First-principles data

Al2Cu4La (space group I4/mmm); r2SCAN; N(EF): 0.40 per eV per atom
Ta2BS (space group P63/mmc); r2SCAN; Ta 5d partial density of states at the Fermi level per eV per Ta atom: 0.44; B 2p partial density of states at the Fermi level per eV per B atom: 0.074; S 3p partial density of states at the Fermi level per eV per S atom: 0.094
Ta2Cr3Al (space group R-3m); r2SCAN; tantalum electric field gradient (Vzz): -1.80 ×10²¹ V/m²; EFG asymmetry (Ta): 0.00; magnitude of e²qQ/h at the Ta site: 138 MHz; maximum tantalum nuclear quadrupole resonance (NQR) frequency: 29.5 MHz; chromium electric field gradient (Vzz): 3.00 ×10²¹ V/m²; EFG asymmetry (Cr): 0.12
Hf3Rh5 (space group Cmmm); r2SCAN; average volume of hafnium atoms by Bader partitioning: 12.4 Å^3; average volume of rhodium atoms by Bader partitioning: 18.3 Å^3
YCu2F6 (space group C2/m); r2SCAN+U; ΔEf: -2.81 eV atom⁻¹
PdTl2I2Cl2 (space group Pmm2); HSE06; theoretical band gap Eg: 1.54 eV
Sc2FeAl4Si2 (space group I4/mmm); r2SCAN; mean atomic spin moment of iron including its induced spin density: 0.78 Bohr magnetons
Mn5Ga2Si (space group I4/mmm); r2SCAN; average volume of manganese atoms by Bader partitioning: 11.7 Å^3; average volume of gallium atoms by Bader partitioning: 14.3 Å^3; average volume of silicon atoms by Bader partitioning: 15.2 Å^3
hexagonal TbH3; r2SCAN; R at λ = 450 nm: 30 %; R at λ = 550 nm: 26 %; R at λ = 633 nm: 25 %; R at λ = 650 nm: 25 %
PdYbF4 (space group I4/mcm); r2SCAN; average volume of ytterbium atoms by Bader partitioning: 12.0 Å^3; average volume of palladium atoms by Bader partitioning: 19.9 Å^3; average volume of fluorine atoms by Bader partitioning: 12.5 Å^3
VMnNaO4 (space group Pnma); r2SCAN+U; separation of the two highest valence bands in the VBM spin channel: 0.00 eV
Al4Rh2LaCa (space group Amm2); r2SCAN; mean net atomic charge of Ca from Bader analysis: 1.36 e; mean net atomic charge of La from Bader analysis: 1.35 e; mean net atomic charge of Rh from Bader analysis: -3.39 e; mean net atomic charge of Al from Bader analysis: 1.02 e
V3Mg2Cu2KO12 (space group C2/c); r2SCAN; theoretical Eg (direct): 1.03 eV
Fe2HgBr8 (space group C2/m); r2SCAN+U+rVV10; me* along c: 2.8 m_0
In3Pt12Ge (space group P4/mmm); r2SCAN; Pt 5d partial density of states at the Fermi level per eV per Pt atom: 0.79; In 5s partial density of states at the Fermi level per eV per In atom: 0.15; In 5p partial density of states at the Fermi level per eV per In atom: 0.086; Ge 4s partial density of states at the Fermi level per eV per Ge atom: 0.019; Ge 4p partial density of states at the Fermi level per eV per Ge atom: 0.088
IrFe2Mn (space group P4/mmm), Ir-193 Moessbauer spectrometry; r2SCAN; δ(Ir) relative to metallic Ir: 0.99 mm/s
Hf2ON2 (space group P21/c); r2SCAN; average volume of hafnium atoms by Bader partitioning: 10.4 Å^3; average volume of oxygen atoms by Bader partitioning: 11.1 Å^3; average volume of nitrogen atoms by Bader partitioning: 13.2 Å^3
GaPd4La2Sb3 (space group P-4m2); r2SCAN; mean net atomic charge of La from Bader analysis: 1.60 e; mean net atomic charge of Pd from Bader analysis: -0.75 e; mean net atomic charge of Ga from Bader analysis: 0.18 e; mean net atomic charge of Sb from Bader analysis: -0.12 e
CrMgP2O7 (space group P21/c); r2SCAN+U; E above hull: 39 meV atom⁻¹; mass density: 3.28 g/cm3
Au3K5Rb2O2 (space group I4/mmm); HSE06; theoretical band gap Eg: 1.53 eV
NpCa4N5 (space group I4/m); HSE06; theoretical band gap Eg: 2.57 eV
La3CBi (space group Cmmm); r2SCAN+rVV10; shortest La–C distance: 2.53 Å; shortest La–Bi distance: 3.52 Å
VSc5N6 (space group C2/m); r2SCAN; ΔEf: -2.01 eV atom⁻¹
PdCdKCl6 (space group C2); r2SCAN+rVV10 shifted to the HSE06 gap; refractive index at 589 nm for light polarized at 49° to b: 1.92; refractive index at 589 nm at 37° to the c axis: 1.98; n (λ = 589 nm, E at 31° to a): 2.08